{"formula": "rhombohedral Ti₂BTe", "sg": "R3̄m, no. 166", "xc": "PET-OMat-S (machine-learned potential)", "bulk modulus B0 [GPa]": 118}
{"formula": "trigonal MgY₂S₃", "sg": "P3̄m1, no. 164", "xc": "DFT (PBEsol)", "bulk modulus B0 [GPa]": 90}
{"formula": "hexagonal potassium metagallate", "sg": "P6₃/mmc, no. 194", "xc": "MACE-MPA-0 (machine-learned potential)", "bulk modulus B0 [GPa]": 102}
{"formula": "orthorhombic Ti₃TaNi₂", "sg": "Fmm2, no. 42", "xc": "SevenNet-0 (machine-learned potential)", "bulk modulus B0 [GPa]": 154}